Compound & Space group & System & Method & Remark & Mean bond-length relaxation (d_relaxed − d_ideal)/d_ideal from the ideal cut [%] & Maximum internuclear distance across the wire [Å] \\
\hline
osmium & P63/mmc, No. 194 & freestanding nanowire (growth direction [0001], diameter 0.46 nm), 5-atom repeat unit & r²SCAN & the relaxation wasn't fully converged; magnetic here, unlike the bulk, perhaps spuriously & -7.3 & 2.6 \\
ruthenium aluminide & Pm-3m, No. 221 & freestanding nanowire (growth direction [100], diameter 0.58 nm), modeled as a periodic Al3Ru3 cell of 6 atoms & r²SCAN & magnetic here, unlike the bulk, perhaps spuriously & -2.8 & 4.4 \\
rhodium silicide & Pnma, No. 62 & freestanding nanowire (growth direction [100], diameter 0.43 nm), modeled as a periodic Rh3Si3 cell of 6 atoms & r²SCAN & partly reconstructed from the ideal cut & -1.0 & 3.2 \\
nickel monosilicide & Pnma, No. 62 & freestanding nanowire (growth direction [010], diameter 1.28 nm), modeled as a periodic Ni18Si18 cell of 36 atoms & r²SCAN & - & -1.6 & 11.9 \\
molybdenum & Im-3m, No. 229 & freestanding nanowire (growth direction [100], diameter 0.62 nm), 6-atom repeat unit & r²SCAN & - & -4.3 & 4.7 \\
IrAl & Pm-3m, No. 221 & freestanding nanowire (growth direction [111], diameter 1.33 nm), modeled as a periodic Al27Ir27 cell of 54 atoms & r²SCAN & magnetic here, unlike the bulk, perhaps spuriously & -0.8 & 12.0 \\
TiSi & Pnma & free-standing 0.56 nm diameter [010] nanowire, 6 atoms per repeat, as Ti3Si3 & r²SCAN & magnetic here, unlike the bulk, perhaps spuriously & -0.7 & 4.2 \\
platinum & Fm-3m, No. 225 & freestanding nanowire (growth direction [111], diameter 0.44 nm), 7-atom repeat unit & PBEsol & - & -4.2 & 3.0 \\
rhodium metal & Fm-3m, No. 225 & freestanding nanowire (growth direction [110], diameter 0.96 nm), 14-atom repeat unit & r²SCAN & magnetic here, unlike the bulk, perhaps spuriously & -1.4 & 7.9 \\
rhodium aluminide & Pm-3m, No. 221 & freestanding nanowire (growth direction [100], diameter 0.82 nm), modeled as a periodic Al6Rh6 cell of 12 atoms & r²SCAN & - & -1.9 & 7.2 \\
cobalt & P63/mmc, No. 194 & freestanding nanowire (growth direction [2-1-10], diameter 0.46 nm), 4-atom repeat unit & PBEsol & - & -3.6 & 3.2 \\
PtAl & P213 & free-standing 0.61 nm diameter [110] nanowire, 14 atoms per repeat, as Al7Pt7 & r²SCAN & partly reconstructed from the ideal cut & 3.4 & 4.5 \\
nickel monoaluminide & Pm-3m, No. 221 & freestanding nanowire (growth direction [111], diameter 1.49 nm), modeled as a periodic Al37Ni37 cell of 74 atoms & r²SCAN & - & -0.8 & 13.8 \\
molybdenum phosphide & P-6m2, No. 187 & freestanding nanowire (growth direction [0001], diameter 0.76 nm), modeled as a periodic Mo5P5 cell of 10 atoms & r²SCAN & magnetic here, unlike the bulk, perhaps spuriously & 1.4 & 7.4 \\
niobium & Im-3m, No. 229 & freestanding nanowire (growth direction [100], diameter 1.06 nm), 16-atom repeat unit & r²SCAN & magnetic here, unlike the bulk, perhaps spuriously & -2.5 & 9.3 \\
CoSi & P213 & free-standing 0.43 nm diameter [100] nanowire, 6 atoms per repeat, as Co3Si3 & r²SCAN & partly reconstructed from the ideal cut; magnetic here, unlike the bulk, perhaps spuriously & -3.5 & 2.8 \\
CoSi2 & Fm-3m & free-standing 0.42 nm diameter [100] nanowire, 6 atoms per repeat, as Co2Si4 & r²SCAN & magnetic here, unlike the bulk, perhaps spuriously & -3.0 & 2.6 \\
ruthenium monosilicide & Pm-3m, No. 221 & freestanding nanowire (growth direction [110], diameter 0.55 nm), modeled as a periodic Ru4Si4 cell of 8 atoms & r²SCAN & magnetic here, unlike the bulk, perhaps spuriously & -2.5 & 4.3 \\
aluminum & Fm-3m, No. 225 & freestanding nanowire (growth direction [110], diameter 1 nm), 14-atom repeat unit & r²SCAN & - & -1.0 & 8.5 \\
titanium nitride & Fm-3m, No. 225 & freestanding nanowire (growth direction [111], diameter 0.94 nm), modeled as a periodic Ti27N27 cell of 54 atoms & r²SCAN & magnetic here, unlike the bulk, perhaps spuriously & -2.6 & 8.3 \\
VSi2 & P6222 & free-standing 0.79 nm diameter [2-1-10] nanowire, 18 atoms per repeat, as V6Si12 & r²SCAN & partly reconstructed from the ideal cut; magnetic here, unlike the bulk, perhaps spuriously & -1.1 & 6.9 \\
tantalum & Im-3m, No. 229 & freestanding nanowire (growth direction [110], diameter 0.63 nm), 8-atom repeat unit & r²SCAN & magnetic here, unlike the bulk, perhaps spuriously & -5.6 & 4.6 \\
nickel disilicide & Fm-3m, No. 225 & freestanding nanowire (growth direction [100], diameter 0.43 nm), modeled as a periodic Ni2Si4 cell of 6 atoms & r²SCAN & partly reconstructed from the ideal cut & -1.2 & 2.7 \\
tantalum phosphide & I41md, No. 109 & freestanding nanowire (growth direction [100], diameter 0.98 nm), modeled as a periodic Ta8P8 cell of 16 atoms & r²SCAN & magnetic here, unlike the bulk, perhaps spuriously & -1.1 & 9.1 \\
molybdenum disilicide & I4/mmm, No. 139 & freestanding nanowire (growth direction [001], diameter 0.77 nm), modeled as a periodic Mo9Si18 cell of 27 atoms & r²SCAN & - & -1.7 & 6.2 \\
cobalt aluminide & Pm-3m, No. 221 & freestanding nanowire (growth direction [110], diameter 0.93 nm), modeled as a periodic Al12Co12 cell of 24 atoms & PBEsol & - & -1.3 & 8.3 \\
gold & Fm-3m, No. 225 & freestanding nanowire (growth direction [100], diameter 1.07 nm), 21-atom repeat unit & r²SCAN & - & -1.2 & 8.9 \\
titanium aluminide & P4/mmm, No. 123 & freestanding nanowire (growth direction [100], diameter 0.45 nm), indices of the four-atom cell, 4 atoms per repeat, as Al2Ti2 & r²SCAN & magnetic here, unlike the bulk, perhaps spuriously & -4.9 & 2.6 \\
iridium monosilicide & Pnma, No. 62 & freestanding nanowire (growth direction [100], diameter 0.95 nm), modeled as a periodic Ir14Si14 cell of 28 atoms & r²SCAN & - & -1.5 & 8.8 \\
titanium disilicide & Fddd, No. 70 & freestanding nanowire (growth direction [100], diameter 0.58 nm), axes chosen so that a < b < c, 9-atom Ti3Si6 repeat unit & r²SCAN & partly reconstructed from the ideal cut; magnetic here, unlike the bulk, perhaps spuriously & -0.9 & 5.5 \\
titanium trialuminide & I4/mmm, No. 139 & freestanding nanowire (growth direction [110], diameter 0.61 nm), D022 structure, 10 atoms per repeat, as Al7Ti3 & r²SCAN & magnetic here, unlike the bulk, perhaps spuriously & -2.3 & 5.7 \\
iridium & Fm-3m, No. 225 & freestanding nanowire (growth direction [100], diameter 1.68 nm), 60-atom repeat unit & r²SCAN & - & -1.1 & 16.2 \\